Simulation summary

crystal  symmetry  functional  remark  E_f [eV per atom]
Pd3Se2  Cmcm, #63  HSE  doubtful: it includes the strain energy of another functional's geometry  -0.33